Calculated properties

r2SCAN+rVV10 predicts that a bilayer of GaSe-type Ga2SSe (S-Ga-Ga-Se from the bottom) on PtSe2 in AbC BaaB stacking (bottom-up stacking notation, uppercase anions, strained into a commensurate 1×1 cell) (remark: not checked against measurements) has an energy relative to AbC AccA stacking of -3.86 meV per unit cell, an interlayer distance between facing atomic planes of 3.131 Å, a potential step (top vacuum minus bottom vacuum) of 281.8 mV, an ω<sub>shear</sub> (rigid layers) of 15.1 1/cm, a layer-breathing phonon frequency with the layers treated as rigid of 25.7 1/cm and a sheet density of electrons donated by the lower layer to the upper layer of -1.56 ×10¹² cm⁻².

transition-state theory on rev-vdW-DF2//r2SCAN+rVV10 predicts that the etch step *OH + *OH → *O + H2O(g) (H2O forming from OH and a neighbouring OH; once the site has reacted with 2 HCl) on bare monoclinic ZrO<sub>2</sub>(001) slab (1.07 nm² surface cell) (remark: not checked against measurements; the initial surface may have a lower form; the products lie above the transition state; the surface is metastable, as it has a lower form) has a lg(k/s⁻¹) for surmounting the energy barrier at 25 °C of -5.7, a lg(k/s⁻¹) for surmounting the energy barrier at 250 °C of 2.3 and a lg(k/s⁻¹) for surmounting the energy barrier at 600 °C of 6.6.

r2SCAN on HSE06 geometries gives interstitial vanadium (V, which isn't a vacancy) in zinc-blende SiGe (space group F-43m) (an ordered alloy, charge +1, spin 2, about Td symmetry, nucleus: Si with 4 Ge at 2.40 Å, 9.91 Å from the atom with the most spin, mean of 12 alike) (remark: the ground state is unsure; a mean over unlike nuclei or directions; the isotropic part lacks core polarization) an isotropic part of the ²⁹Si hyperfine tensor of -0.63 MHz and an anisotropic part b of the silicon-29 hyperfine interaction (where A∥ = a + 2b) of -0.03 MHz.

rev-vdW-DF2 predicts that Rh(acac)(cod) adsorbed on Rh(111) precovered with 7.6 O per nm² (1.57 nm² cell, acac: acetylacetonate, cod: 1,5-cyclooctadiene) (remark: the layer rearranges into a higher form than its reference, and a lower one may exist; the layer has a lower arrangement that the search missed; the search may have missed a lower arrangement of the layer) has a Bader charge on the adsorbate (net) of 0.58 e, a ΔΦ (after minus before adsorption) of -1.72 eV and an upper end of the adsorbate's harmonic vibrational spectrum of 3066 1/cm.

binary-encounter-Bethe (BEB) theory on G0W0 levels//ωB97X-D3(BJ) gives gaseous BBr2(SH) (name: dibromo(sulfanyl)borane) (remark: this method missed its lab check) a total electron ionization (EI) cross-section maximum of 14.2 Å².

PBEsol on HSE06 geometries predicts that S<sub>O</sub>–Mg<sub>Ga</sub> in monoclinic Ga<sub>2</sub>O<sub>3</sub> (charge 0, spin 1/2, on the O site with 3 Ga at a mean 1.91 Å and the Ga site with 6 O at a mean 2.00 Å, about C1 symmetry, nucleus: O with 3 Ga at 1.86 to 2.03 Å and 1 Mg at 2.14 Å, 2.98 Å from the atom with the most spin) (remark: this charge is never the stable one; the sign means little, as η is near 1) has an eQV_zz/h at the ¹⁷O nucleus of 3.13 MHz.

r2SCAN with HSE06 band edges predicts that a Ba<sub>La</sub> center in hexagonal La<sub>2</sub>O<sub>3</sub> (Δμ<sub>i</sub> = 0 for all elements, relative to the elemental phases) (remark: not checked against measurements) has a formation energy for E<sub>F</sub> in the middle of the band gap of 2.61 eV and an equilibrium charge state for a mid-gap Fermi level of -1 e.

HSE06 on r2SCAN geometries gives a Zn atom (with a share of the trapped electrons; neighbours O at 2.05, 2.14 and 2.26 Å; nearest metal Zn at 2.42 Å; 4.21 Å from the defect) at an O vacancy holding one H (charge -1; as H on metal; the missing O was bonded to 1 Ga and 2 Zn; nearest metals Ga at 1.7 Å, Zn at 2.0 Å, Zn at 2.3 Å, Zn at 2.8 Å and Ga at 3.6 Å) in amorphous Ga-Zn oxide (Ga:Zn = 1:1) (remark: such values missed their lab check; a learned potential made the glass; it may ionize in a larger cell; metals trap two of the electrons) a ⁶⁷Zn quadrupolar coupling constant C_Q of 27.0 MHz and a quadrupolar asymmetry of 0.76.

binary-encounter-Bethe (BEB) theory on G0W0 levels//ωB97X-D3(BJ) gives gaseous Ru(CO)(tBu-dad) (name: carbonyl(1,4-di-tert-butyl-1,4-diazabutadiene)ruthenium) (remark: not checked against measurements; a ground state's spin is unsure) a total electron-impact ionization cross section Q<sub>ion</sub>(50 eV) of 42.2 Å², a total electron-impact ionization cross section Q<sub>ion</sub>(70 eV) of 44.4 Å², a total electron-impact ionization cross section Q<sub>ion</sub>(100 eV) of 43.1 Å², a total electron-impact ionization cross section Q<sub>ion</sub>(200 eV) of 34.2 Å², a total electron-impact ionization cross section Q<sub>ion</sub>(500 eV) of 20.1 Å² and a total electron-impact ionization cross section Q<sub>ion</sub>(1000 eV) of 12.2 Å².

TASK on r2SCAN geometries gives Te-doped GaP (F-43m, 6.25% of P sites substituted, 1.5×10²¹ cm⁻³) (neutral dopants arranged periodically, fixed undoped r2SCAN cell, without spin-orbit interaction) (remark: not checked against measurements) a L-valley offset from the conduction band edge in the undoped material of 0.239 eV, a doping shift ΔE<sub>L</sub> − ΔE<sub>c</sub> of the CB valley at L relative to the band edge of 0.093 eV, an energy of the Γ valley above the CBM (undoped) of 0.808 eV and a doping-induced shift of the Γ valley relative to the conduction band edge of 0.179 eV.

harmonic transition-state theory on r2SCAN+rVV10//rev-vdW-DF2 predicts that the bond-breaking step that turns adsorbed CCHN into adsorbed CHC plus nitrogen adatom on Co/Si-terminated CoSi<sub>2</sub>(110) (remark: the same calculation in rev-vdW-DF2 missed its lab check on barriers) has a log10(k<sub>1</sub>/s⁻¹), forward step, T = 200 °C of 3.6, a log10(k<sub>1</sub>/s⁻¹), forward step, T = 300 °C of 5.3, a log10(k<sub>1</sub>/s⁻¹), forward step, T = 400 °C of 6.5 and a lg(k<sub>rev</sub>/s⁻¹) at 300 °C, site-normalised, unit coverages of 8.2.

PBEsol with a finer k-mesh on r2SCAN+rVV10 geometries gives the Ru/o-HfO<sub>2</sub>/Ru stack in short circuit ((111)-oriented Pca2_1 film, (0001)-oriented metal) (6 cation planes thick, hcp Ru strained to fit the film, abrupt single-domain model, polarization counted from cubic fluorite, with 1/2 O removed and 1/2 N added for each outermost cation at its top interface, polarized away from the top interface) (remark: the same calculation in HSE06 missed its lab check) an E<sub>C</sub> − E<sub>F</sub> at the interface that the polarisation points away from of 1.78 eV, an electron barrier height for polarization directed toward the interface of 2.03 eV, a hole injection barrier at the electrode from which the polarization points away of 2.60 eV and a p-type SBH (polarization into the interface) of 2.34 eV.

r²SCAN gives orthorhombic Pbca (antipolar) Hf<sub>0.5</sub>Zr<sub>0.5</sub>O<sub>2</sub> doped with Mg at a 3.12% cation-site fraction and O-deficient through 1.56% compensating and 1.56% uncompensated O-site vacancies (zero stress, one Zr<sub>16</sub>Hf<sub>15</sub>MgO<sub>62</sub> special quasirandom structure (SQS)) (remark: not checked against measurements) a short lattice constant of the pseudocubic cell of 5.027 Å, a b<sub>pc</sub> (a<sub>pc</sub> ≤ b<sub>pc</sub> ≤ c<sub>pc</sub>) of 5.090 Å and a largest pseudocubic lattice parameter of 5.239 Å.

r2SCAN+rVV10 predicts that the reaction Sn (adatom) + Si (top layer) → Sn (top layer) + Si (adatom) (an adatom's exchange into the top layer) on clean Si0.5Ge0.5(001)-2×1, strained to the lattice of Si (−2.0%) (2.36 nm² cell) (remark: not checked against measurements; one random arrangement of the alloy) has a reaction energy (negative = exothermic) of 0.62 eV and an E<sub>rxn</sub> to the product, at the best site located of 0.49 eV.

ωB97M-V/SMD//B3LYP-D4 predicts that the aqueous cleavage of the Si-O bond of Si(OH)2F-OSi(OH)3 (a cluster model of SiO2) by HF2⁻ (no further explicit waters, etchant at 1 mol/L, associative path) (remark: this method missed its lab check; the change with temperature is unreliable; with so few waters the barrier may be far off) has a free energy of activation ΔG<sub>act</sub> (80 °C, max. rise from reactants or any prior minimum) of 37.6 kJ mol⁻¹ and a base-10 logarithm of the per-bond Eyring rate in s⁻¹ at 80 °C and an etchant concentration of 1 mol L⁻¹ of 7.3.

r²SCAN gives an O atom (bonded to 2 In, 1 Ga and 1 Zn; to 1 In and 2 Ga without the defect; 2.39 Å from the defect) at an O vacancy with one H 2.3 Å away (charge -1; as H on metal; the missing O was bonded to 1 In and 2 Ga; the metals nearest to the vacant site are Ga at 1.5 Å, Zn at 1.6 Å, Zn at 2.3 Å, Ga at 2.5 Å and Ga at 3.0 Å) in amorphous InGaZnO4 (remark: such values missed their lab check; a learned potential made the glass; metals trap two of the electrons, and in HSE06 such forms are almost never as stable as charge +1) a NQCC C_Q for ¹⁷O of -3.59 MHz and a quadrupolar asymmetry of 0.13.

PBEsol ΔSCF on r2SCAN+rVV10 geometries predicts that a C atom (bonded to 3 H and C; one of 2 alike) of intact adsorbed Hf(MeCp)2Me(OMe) on OH-terminated amorphous Al<sub>2</sub>O<sub>3</sub> (7.2 OH nm⁻²) (adsorption density 0.45 nm⁻²) (remark: not checked against measurements; one small patch, and a learned potential made the glass; the surface is metastable, as it has a lower form; a bond of the surface opens) has a core-level C 1s binding-energy shift (relative to C bonded to 3 H and C in gaseous Hf(MeCp)2Me(OMe)) of -0.52 eV.

PBE0-D3(BJ)/SMD//B3LYP-D4 with no outer waters gives the aqueous conversion of [Cd(C2H3O2)2(H2O)3] (distorted octahedral, singlet, ligand bound by 3 carboxyl O) to [Cd(C2H3O2)2(H2O)4] (octahedral, singlet, ligand bound by 2 carboxyl O) (balanced by liquid water; ligand, in any protonation state: acetate) (remark: not checked against measurements) a change in standard Gibbs free energy at 25 °C of 8.4 kJ mol⁻¹.

G0W0@ωB97X-D3(BJ)//ωB97X-D3(BJ) predicts that gaseous TiCl3(SMe) (name: trichloro(methanethiolato)titanium) (remark: not checked against measurements) has an electron binding energy of occupied level 7, numbered downward from the highest with degenerate levels taken together of 13.5 eV, an electron binding energy of occupied level 8, numbered downward from the highest with degenerate levels taken together of 13.7 eV, an electron binding energy of occupied level 9, numbered downward from the highest with degenerate levels taken together of 15.7 eV, an electron binding energy of occupied level 10, numbered downward from the highest with degenerate levels taken together of 20.6 eV, an electron binding energy of occupied level 11, numbered downward from the highest with degenerate levels taken together of 24.7 eV and an electron binding energy of occupied level 12, numbered downward from the highest with degenerate levels taken together of 24.8 eV.

ωB97M-V/SMD//B3LYP-D4 gives the fourth intermediate in the aqueous oxidation of the Ge-Si bond of GeH(OH)2-SiH3 (a cluster model of SiGe) by H2O2 with HF (3 further explicit waters, etchant at 1 mol/L, its parts already together, multistep oxidation; at this point: with the bond broken and nothing in its place) an IAO partial charge of the central Ge of 0.52 e and an IAO partial charge of the leaving silicon atom of 1.03 e.

DD-PBE0 on HSE06 geometries predicts that Si<sub>Hf</sub>–N<sub>O</sub> in HfZrO<sub>4</sub> (space group Pc) (polar orthorhombic phase, Hf and Zr in alternate (001) planes, charge +2, spin 1/2, on the O site with 2 Hf and 2 Zr at a mean 2.19 Å, about C1 symmetry, nucleus: Hf with 7 O at 2.09 to 2.24 Å, 3.5 Å from the atom with the most spin) (remark: the isotropic part lacks core polarization) has an A<sub>iso</sub>(¹⁷⁷Hf) of -4.62 MHz and an axial part (A∥ − A<sub>iso</sub>)/2 of the ¹⁷⁷Hf hyperfine tensor of -0.33 MHz.

RPBE at r2SCAN's lattice predicts that a vacancy of Cu next to interstitial H in Cu2O (space group Pn-3m) (charge 0, C3v symmetry, local vibrational mode: the 2nd highest of 5, a bend or wag of H across its bond to O, 2-fold degenerate) (remark: may depend on the cell's size and k-points) has a harmonic vibrational frequency of 1219 1/cm.

PBEsol ΔSCF on r2SCAN+rVV10 geometries gives an O atom (bonded to C and Hf; one of 2 alike) of intact adsorbed Hf(OtBu)4 on hydroxyl-covered monoclinic HfO<sub>2</sub>(-111) with OH densities of 2.3 nm⁻² (terminal) and 2.3 nm⁻² (bridging) (adsorption density 0.57 nm⁻²) (remark: its lab check passed, but had no case like this) an O 1s binding energy (referenced to the vacuum level of the adsorbate-free surface, calibrated to one measured line) of 535.61 eV and an O 1s BE shift from the substrate signal of 0.26 eV.

r²SCAN predicts that an O atom (bonded to 3 In and 1 Zn at 2.03 to 2.25 Å) in amorphous In-Ga-Zn-O (In:Ga:Zn = 3:2:1) (undefected host, quenched structure no. 5) (remark: such values missed their lab check; a learned potential made the glass; the sign means little, as η is near 1) has a NQCC C_Q for ¹⁷O of -1.75 MHz and a quadrupolar asymmetry of 0.94.

r2SCAN+rVV10 on rescaled rev-vdW-DF2 geometries predicts that a layer of O atoms adsorbed on the (210) surface of TiSi terminated by Si and Ti (axes b < c < a, 10.3 O atoms/nm²) (remark: the same calculation in rev-vdW-DF2 missed its lab check on pure metals) has a mean E<sub>ads</sub> per O from H<sub>2</sub>O(g) with release of H<sub>2</sub>(g), negative for exothermic adsorption of -1.52 eV.

binary-encounter-Bethe (BEB) theory on Hartree-Fock orbitals with an ωB97M-V threshold predicts that gaseous CdF2 (name: cadmium difluoride) (remark: not checked against measurements) has a total electron-impact ionization cross section Q<sub>ion</sub>(15 eV) of 0.139 Å² and a total electron-impact ionization cross section Q<sub>ion</sub>(20 eV) of 0.990 Å².

HSE06 ΔSCF on r2SCAN+rVV10 geometries predicts that an Al atom (bonded to 3 C, and to F of the surface) of intact adsorbed AlMe3 on dimerized Si(100) (2×1) with a monolayer of F, one on each dimer atom (adsorption density 0.85 nm⁻²) (remark: its lab check passed, but had no case like this; its calibration, in a metal, may not carry over; at best metastable, as a reacted form is lower) has an Al 2p3/2 binding energy (referenced to the vacuum level of the adsorbate-free surface, calibrated to one measured line) of 78.04 eV.

r²SCAN gives an O atom (bonded to 1 In and 3 Zn; 3.59 Å from the defect) at interstitial H (charge +1; as a hydroxyl; nearest metals Zn at 2.5 Å, Zn at 2.5 Å, In at 2.7 Å, In at 3.0 Å and In at 3.0 Å) in amorphous indium-zinc oxide (1:1 In:Zn) (remark: not checked against measurements; a learned potential made the glass; without the cell's charged background, about 0.2 eV higher per unit of positive charge; with the core hole its sign may differ) an initial-state contribution to the O 1s binding energy shift from the average over O atoms in the defect-free film of 0.04 eV and an initial-state O 1s core-level binding energy shift relative to the same atom in the defect-free structure of 0.06 eV.

all-electron r2SCAN ΔSCF on r2SCAN+rVV10 geometries predicts that a C atom (bonded to 2 H, N and C) of gaseous butylamine (BuNH2) (isolated, in vacuum) has a carbon 1s core-electron binding energy shift (ΔCEBE) from C bonded to 4 H in gaseous CH<sub>4</sub> of 0.41 eV.

ωB97X-D3(BJ) gives the gas-phase ligand exchange Ti(N(CH3)2)3Cp + AlH3 → TiH(N(CH3)2)3 + AlH2Cp a new Ti–H bond length in the first product of 1.73 Å, a MBO(Ti–H) for the new bond in the first product of 0.92, a first product's Hirshfeld charge on titanium of 0.43 e, a length of the newly formed Al–C bond in the second product of 2.23 Å, a Mayer bond index for the Al-C bond formed in the second product of 1.88 and a q<sub>Hirshfeld</sub>(Al) in product 2 of 0.40 e.

PBEsol ΔSCF on r2SCAN+rVV10 geometries predicts that a Cl atom (in Cl3Si; bonded to Si; Cl-Si 2.02 Å; one of 2 alike) of the adsorbed product of the step Si2Cl6 → SiCl3* + SiCl3* (SiCl3 = trichlorosilyl) on adsorbate-free wurtzite-type ZnO(10-10) (adsorption density 0.75 nm⁻²) (remark: its lab check passed, but had no case like this; the product may have lower forms) has a Cl 2p3/2 binding energy (referenced to the vacuum level of the adsorbate-free surface, calibrated to one measured line) of 205.39 eV.

HSE06 on r2SCAN geometries gives a Ga atom (with a share of the trapped electrons; neighbours O at 1.86, 1.91 and 1.98 Å; nearest metal In at 2.62 Å; 2.75 Å from the defect) at an O vacancy holding one H (charge -1; as H on metal; the missing O was bonded to 2 In and 1 Ga; nearest metals In at 1.9 Å, In at 2.0 Å, Ga at 2.8 Å, In at 3.4 Å and In at 3.4 Å) in amorphous indium-gallium oxide (2:1 In:Ga) (remark: such values missed their lab check; a learned potential made the glass; it may ionize in a larger cell; metals trap two of the electrons, and in HSE06 such forms are almost never as stable as charge +1; includes a lasting rearrangement of the glass) a gallium-71 quadrupolar coupling C_Q of 30.8 MHz and a quadrupolar asymmetry of 0.62.